amorphous InGaZnO4 of low density (5.53 g/cm³), In atom (with a share of the trapped electrons; neighbours O at 2.18, 2.28 and 2.42 Å; nearest metal Ga at 3.05 Å; 3.42 Å from the defect) at interstitial H (charge -1; as a hydroxyl; nearest metals Zn at 2.4 Å, Zn at 2.5 Å, Zn at 2.6 Å, In at 3.3 Å and Ga at 3.4 Å) by r²SCAN (remark: not checked against measurements; a learned potential made the glass; it may ionize in a larger cell; metals trap two of the electrons, and in HSE06 such forms are almost never as stable as charge +1; includes a lasting rearrangement of the glass; without the cell's charged background, about 0.2 eV higher per unit of positive charge; with the core hole its sign may differ) -> ΔEB(In 1s, initial state) with respect to the pristine-film In average 0.31 eV, In 1s BE shift (initial state only, same atom, defective minus pristine) -0.57 eV